Simulation summary

Task: estimate the r2SCAN result for tetragonal Y13N15 (P4/nmm, No. 129).
Answer: net magnetic moment μ 0.00 μ_B/atom

Q: What does r2SCAN+rVV10 give for Ge3Te4 (R-3m)?
A: The net magnetic moment μ is 0.00 μ_B/atom.

Q: What does HSE06 give for orthorhombic K2SrO2 (Pbcn, No. 60)?
A: The net magnetic moment μ is 0.00 μ_B/atom.

Q: What does HSE06+D3 give for hexagonal HfCl2 (hafnium(II) chloride) (P63/mmc, No. 194)?
A: The net magnetic moment μ is 0.00 μ_B/atom.

Q: What does r2SCAN+rVV10 give for CaInSn2N2 (P-3m1)?
A: The net magnetic moment μ is 0.00 μ_B/atom.

Q: What does r2SCAN give for hexagonal BeSn3O7 (P63, No. 173)?
A: The net magnetic moment μ is 0.00 μ_B/atom.

Task: estimate the r2SCAN result for NaY3GeS3 (I4132).
Answer: net magnetic moment μ 0.00 μ_B/atom

Task: estimate the r2SCAN result for monoclinic CaTi2Ta4N10 (Cm, No. 8).
Answer: net magnetic moment μ 0.00 μ_B/atom